{"compound": "CaHf3Zr2N6", "space_group": "C2/m", "method": "r2SCAN meta-GGA", "absorption cross section per particle volume (C_abs/V) for a small sphere immersed in water, 400 to 700 nm [μm²/μm³]": 45, "absorption cross section per particle volume (C_abs/V) for a small sphere immersed in water, 700 to 1350 nm [μm²/μm³]": 3.3}
{"compound": "tetragonal AlPdRuTi", "space_group": "P4mm", "method": "r2SCAN meta-GGA", "absolute value of eQV_zz/h at the ruthenium nucleus [MHz]": 23.8, "highest ν_NQR(Ru) [MHz]": 7.15, "EFG tensor eigenvalue Vzz for Pd [×10²¹ V/m²]": -2.15, "asymmetry parameter of the electric field gradient at Pd": 0.00, "absolute value of eQV_zz/h at the palladium nucleus [MHz]": 34.3, "highest ν_NQR(Pd) [MHz]": 10.3}
{"compound": "orthorhombic FeNiNa2F7", "space_group": "Imma", "method": "r²SCAN+U", "nickel 3d occupation number per atom": 8.1, "Ni 3d-band center vs. VBM (occupied states) [eV]": -1.75, "iron 3d occupation number per atom": 5.5, "Fe 3d-band center vs. VBM (occupied states) [eV]": -6.20, "fluorine 2p occupation number per atom": 5.7, "F 2p-band center vs. VBM (occupied states) [eV]": -3.39}
{"compound": "triclinic tellurium(IV) oxide", "space_group": "P-1", "method": "r²SCAN+SOC", "energy separation of the spin-split valence bands [meV]": 0.00, "VB spin-splitting coefficient α [eV Å]": 0.00, "spin splitting of the conduction band [meV]": 0.00, "CB spin-splitting coefficient α [eV Å]": 0.00}
{"compound": "tetragonal Cs2SeBr4Cl2", "space_group": "I4/mmm", "method": "r²SCAN+rVV10", "energy offset between the first and second valence bands [eV]": 0.29}
{"compound": "tetragonal AlRu5Zr2Si2", "space_group": "P4/mbm", "method": "r2SCAN meta-GGA", "interband contribution to ε2 at 3 eV": 21, "interband contribution to ε2 at 5 eV": 11}
{"compound": "Y5MgIn3", "space_group": "P63/mcm", "method": "r2SCAN meta-GGA", "EFG tensor eigenvalue Vzz for Mg [×10²¹ V/m²]": -0.65, "asymmetry parameter of the electric field gradient at Mg": 0.00, "absolute value of eQV_zz/h at the magnesium nucleus [MHz]": 3.14, "highest ν_NQR(Mg) [MHz]": 0.941, "EFG tensor eigenvalue Vzz for In [×10²¹ V/m²]": -7.15, "asymmetry parameter of the electric field gradient at In": 0.41}
{"compound": "orthorhombic WLa2C3", "space_group": "Cmce", "method": "r2SCAN meta-GGA", "energy offset between the first and second valence bands [eV]": 0.00}